| Formula | Case | Method | Result |
|---|---|---|---|
| Si(111), with one H on each top Si atom | etch step (*Si)SiHF2 + HF(g) + H2O(g) → *SiH + H2O(g) + SiHF3(g) (HF breaking the last Si-Si back bond, with H2O as the proton's relay), 1.15 nm² cell | r²SCAN+rVV10 | ZPVE correction to the activation barrier from the adsorbed state 0.01 eV; ZPVE correction to the saddle-point energy relative to isolated reactants 0.18 eV; zero-point contribution to E<sub>coads</sub> of both molecules before reaction 0.17 eV; zero-point vibrational energy correction to the overall reaction energy, separated reactants to separated products 0.02 eV |
| α-cristobalite SiO2(101) with 4.9 single silanols per nm² | reaction O-Hf(NEt2)3* + H2S → O-Hf(NEt2)2(SH)* + HNEt2 (co-reactant's ligand exchange; following O-H* + Hf(NEt2)4 → O-Hf(NEt2)3* + HNEt2; the grafted Hf is bonded to one O and one OH of the surface), 1.63 nm² cell | r²SCAN+rVV10 | difference in zero-point energy between the transition state and the adsorbed state -0.08 eV; ΔE<sub>ZPE</sub> of the TS with respect to the separated reactants -0.01 eV; zero-point vibrational contribution to ΔE<sub>ads</sub> in the pre-reaction state 0.07 eV; zero-point vibrational energy (ZPVE) correction to the reaction energy between separated reactants and separated products 0.15 eV |